{"compound": "A15 Mo3Pt", "space_group": "No. 223", "system": "substitutional Ni on the Pt site (Ni_Pt), substitution level 1/8", "method": "r²SCAN", "density of states within about 0.4 eV of the Fermi energy [states/eV per atom]": 0.973}
{"compound": "Ni8Au", "space_group": "No. 139", "method": "PBEsol", "density of states within about 0.4 eV of the Fermi energy [states/eV per atom]": 1.500, "spin polarization P close to the Fermi level [%]": -64.97, "Hill-averaged shear modulus G_H [GPa]": 90.42, "VRH Young's modulus [GPa]": 238.7, "C11 [GPa]": 358.1, "C12 [GPa]": 119.9}
{"compound": "NbW3Se4Te4", "space_group": "No. 156", "system": "substitutional Ga on the W site (Ga_W) (site 2 of 3), substitution level 1/9", "method": "r²SCAN", "density of states within about 0.4 eV of the Fermi energy [states/eV per atom]": 0.393}
{"compound": "CoNi3Al2", "space_group": "No. 99", "method": "PBEsol", "density of states within about 0.4 eV of the Fermi energy [states/eV per atom]": 1.064, "spin polarization P close to the Fermi level [%]": -22.31, "largest atomic spin magnetic moment [μ_B]": 0.626}
{"compound": "Nb14VSn", "space_group": "No. 123", "system": "substitutional Zr on the Nb site (Zr_Nb) (site 3 of 5), substitution level 1/28", "method": "r²SCAN", "density of states within about 0.4 eV of the Fermi energy [states/eV per atom]": 1.124}
{"compound": "YRhAu2", "space_group": "No. 139", "system": "neutral Au-on-Rh antisite (Au_Rh), supercell of 36 atoms", "method": "PBEsol", "density of states within about 0.4 eV of the Fermi energy [states/eV per atom]": 0.293}
{"compound": "Mo3ReS6Te2", "space_group": "No. 1", "system": "substitutional Cl on the S site (Cl_S) (site 6 of 6), substitution level 1/12", "method": "HSE06+D3(BJ)", "remark": "doubtful: a missing or small moment may come from starting with too little spin, or none", "density of states within about 0.4 eV of the Fermi energy [states/eV per atom]": 0.166}
{"compound": "TiCu2Al", "space_group": "Fm-3m", "system": "Cd substituting for Al, 1 in 8", "method": "r²SCAN", "density of states within about 0.4 eV of the Fermi energy [states/eV per atom]": 0.400}